carbon interstitial in the subsurface region of CoSi₂(111) (Si-terminated) (C: 2.0 at./nm², strongest-binding site ≤ 2.58 Å deep) was studied in r2SCAN+rVV10 on rescaled rev-vdW-DF2 geometries (remark: the same calculation in rev-vdW-DF2 missed its lab check on pure metals; the thin clean slab is slightly more stable with its upper planes slid), where its absorption energy E_abs (C from gaseous CH₄ minus 2 H₂, negative values exothermic) equals 3.20 eV and its energy relative to the C adatom equals -0.27 eV.
Within RPBE on rescaled rev-vdW-DF2 geometries, subsurface interstitial N under the Cu(100) surface (1.7 N atoms/nm², most stable site up to 2.15 Å deep) (remark: the same calculation in rev-vdW-DF2 missed its lab check on pure metals) is found to have a N absorption energy E_abs referenced to gas-phase NH₃ − 3/2 H₂ (negative values are exothermic) of 3.50 eV and an energy relative to the N adatom of 1.72 eV.
subsurface O interstitial in Nb(110) (1.6 O atoms/nm², lowest-energy site 2.15–4.3 Å below the surface) was studied in r2SCAN+rVV10 on rescaled rev-vdW-DF2 geometries (remark: the same calculation in rev-vdW-DF2 missed its lab check on pure metals), where its oxygen absorption energy from H₂O gas with release of H₂ gas (positive = endothermic) equals -2.00 eV and its energy relative to the O adatom equals 0.70 eV.
Within rev-vdW-DF2, subsurface interstitial O under the ferromagnetic Ni(111) surface (2.1 O atoms/nm², lowest-energy site 2.15–4.3 Å below the surface) (remark: this method missed its lab check on pure metals) is found to have an oxygen absorption energy from H₂O gas with release of H₂ gas (positive = endothermic) of 2.74 eV and an energy relative to the O adatom of 2.84 eV.
O incorporated interstitially just under the mixed Ni–Si termination of NiSi(111) (axes b < a < c, 1.3 O atoms/nm², most stable site 2.15 to 4.3 Å deep) was studied in r2SCAN+rVV10 on rescaled rev-vdW-DF2 geometries (remark: the same calculation in rev-vdW-DF2 missed its lab check on pure metals), where its oxygen absorption energy from H₂O gas with release of H₂ gas (positive = endothermic) equals 1.83 eV and its energy relative to the O adatom equals 3.29 eV.
subsurface interstitial O under the Al-terminated Al3Ti(110) surface (1.4 O atoms/nm², most stable site up to 2.15 Å deep) was studied in rev-vdW-DF2 (remark: this method missed its lab check on pure metals), where its oxygen absorption energy from H₂O gas with release of H₂ gas (positive = endothermic) equals -0.65 eV and its energy relative to the O adatom equals 1.33 eV.
Within r2SCAN+rVV10 on rescaled rev-vdW-DF2 geometries, subsurface interstitial B under the Pt(111) surface (2.1 B atoms/nm², most stable site up to 2.15 Å deep) (remark: the same calculation in rev-vdW-DF2 missed its lab check on pure metals) is found to have a B absorption energy E_abs referenced to gas-phase BH₃ − 3/2 H₂ (negative values are exothermic) of -2.11 eV and an energy relative to the B adatom of -0.42 eV.
Within RPBE on rescaled rev-vdW-DF2 geometries, subsurface interstitial O under the Ru/Si-terminated CsCl-type RuSi(110) surface (O: 1.4 at./nm², strongest-binding site ≤ 2.15 Å deep) (remark: the same calculation in rev-vdW-DF2 missed its lab check on pure metals) is found to have an oxygen absorption energy from H₂O gas with release of H₂ gas (positive = endothermic) of 3.53 eV and an energy relative to the O adatom of 3.33 eV.
subsurface interstitial N under the Al/Sc-terminated Al3Sc(111) surface (1.1 N atoms/nm², most stable site 2.15 to 4.3 Å deep) was studied in RPBE on rescaled rev-vdW-DF2 geometries (remark: the same calculation in rev-vdW-DF2 missed its lab check on pure metals), where its N absorption energy E_abs referenced to gas-phase NH₃ − 3/2 H₂ (negative values are exothermic) equals 0.38 eV and its energy relative to the N adatom equals 0.41 eV.
Within RPBE on rescaled rev-vdW-DF2 geometries, Cl incorporated interstitially just under the mixed Al–Ir termination of IrAl(110) (2.0 Cl atoms/nm², lowest-energy site 2.15–4.3 Å below the surface) (remark: the same calculation in rev-vdW-DF2 missed its lab check on pure metals; a whole plane shifted sideways, so it may depend on the slab's size) is found to have a formation energy of absorbed chlorine from HCl(g) with ½ H₂(g) as byproduct (negative means exothermic) of 8.14 eV and an energy relative to the Cl adatom of 8.67 eV.
oxygen interstitial in the subsurface region of TaSi₂(101̄2) (Si-terminated) (O: 1.0 at./nm², strongest-binding site ≤ 2.15 Å deep) was studied in rev-vdW-DF2 (remark: this method missed its lab check on pure metals), where its oxygen absorption energy from H₂O gas with release of H₂ gas (positive = endothermic) equals 0.78 eV and its energy relative to the O adatom equals 2.34 eV.
subsurface C interstitial in Mo(110) (C: 1.8 at./nm², strongest-binding site ≤ 2.15 Å deep) was studied in RPBE on rescaled rev-vdW-DF2 geometries (remark: the same calculation in rev-vdW-DF2 missed its lab check on pure metals), where its absorption energy E_abs (C from gaseous CH₄ minus 2 H₂, negative values exothermic) equals 2.05 eV and its energy relative to the C adatom equals 0.69 eV.